Simulation summary

rhombohedral HfHgO3 (space group R-3c, rhombohedral)
functional: r2SCAN
formation enthalpy: -2.37 eV/atom

galena (PbS) (space group Fm-3m)
functional: rev-vdW-DF2
highest phonon frequency at q = 0 for the cell used in the calculation: 225.1 cm^-1

monoclinic SnHgAg2STe3 (space group Cm, monoclinic)
functional: PET-OMat-S (machine-learned potential)
remark: without LO-TO splitting
highest optical phonon frequency at Γ: 277 cm^-1

K3BO3 (space group P63/m)
functional: PBEsol
mean atomic volume: 23.1 Å3/atom